crystal  theory  remark  reaction energy relative to isolated adsorbed species, without coadsorbate interactions [eV]
H-transfer step from adsorbed CH3O to the Rh(111) surface, CH3O* → HCHO* + H*  optB88-vdW//rev-vdW-DF2  not checked against measurements  -0.07